DFT results

AuTi, (110)-oriented film, ≈7 Å thick, Au → Cu substitution at the outermost Au sites by DFT-LDA → magnetization M 0.29 μ_B/atom
Co2PdNi2 (I4mm), (110) surface, 7.1 Å film by vdW-DF-cx → magnetization M 1.05 μ_B/atom
Co$_{2}$Ge$_{6}$IrMn$_{3}$ (Cmmm) by WC → magnetization M 0.43 μ_B/atom
B2 TiCo (Pm-3m), (110) surface, 10.5 Å film by DFT (PBEsol) → magnetization M 0.10 μ_B/atom